Calculated properties

PdSi2 (space group I4/mcm) by TM -> V/N 14.6 Å³/atom
Cd2Zn3Te5 (space group I-4m2) by MACE-MPA-0 (machine-learned potential) -> softest optical mode frequency at q = 0 (negative if unstable) 30.26 cm⁻¹
ZrTi (space group P-6m2), 1/1 SL by HSE06 hybrid DFT -> density of states within about 0.4 eV of the Fermi energy 0.712 states/eV per atom
GeSiN2O (space group Cm), biaxially strained by +1.5% in the (001) plane by r2SCAN meta-GGA -> V/N 13.1 Å³/atom